First-principles data

Al2MgO4 spinel (space group #227), Ru-for-Al substitution by DD-RSH-CAM → distance from the Ru atom to its nearest neighbour, O (charge +2) 1.92 Å, displacement of the Ru atom from the lattice site (charge +2) 0.00 Å, distance from the Ru atom to its nearest neighbour, O (charge +1) 1.94 Å, displacement of the Ru atom from the lattice site (charge +1) 0.01 Å, distance from the Ru atom to its nearest neighbour, O (charge 0) 2.03 Å, displacement of the Ru atom from the lattice site (charge 0) 0.00 Å